First-principles data

Hf2TiSiO8 [Imm2]
functional: hybrid DFT (HSE06)
remark: doubtful: it includes the strain energy of another functional's geometry
mixing enthalpy with respect to Immm TiSi3O8 and Immm Hf3TiO8: 64.21 meV atom⁻¹

ordered Hf0.5Ti0.5SiO4 [Imm2, No. 44]
functional: hybrid DFT (HSE06)
remark: doubtful: it includes the strain energy of another functional's geometry
mixing enthalpy with respect to Immm TiSi3O8 and Immm Hf3TiO8: 87.06 meV atom⁻¹